First-principles data

crystal	symmetry	case	functional	remark	transverse orbital magnetoresistance Δρ/ρ at Bλ = 100 T nm (averaged over three axes) [%]	transverse orbital magnetoresistance Δρ/ρ at Bλ = 1000 T nm (averaged over three axes) [%]	longitudinal orbital MR (three-axis average, field × mean free path = 100 T nm) [%]	longitudinal orbital MR (three-axis average, field × mean free path = 1000 T nm) [%]
Hf5Ir3	P63/mcm	r2SCAN-optimized geometry	LAK + Boltzmann transport with a constant mean free path	not checked against measurements	5.0	97	2.3	27
B33 ZrPd	-	r²SCAN meta-GGA geometry, axes labelled b, c, a from longest to shortest	r2SCAN + Boltzmann transport with a constant mean free path	not checked against measurements; the lattice has imaginary phonons at 295 K in one or more functionals	1.1	34	0.56	16
LaZn4	Cmcm	at the r2SCAN equilibrium geometry, lattice constants ordered c < a < b	PBEsol + Boltzmann transport with a constant mean free path	not checked against measurements	3.2	57	1.4	19
CaPtP	Pmc21	r2SCAN structure, axes a < c < b	r2SCAN + Boltzmann transport with a constant mean free path	not checked against measurements; its Fermi surface is small, so slight doping could change this greatly; it has a gap, or nearly one, in some functional, so may be no metal	2.6	180	0.034	0.48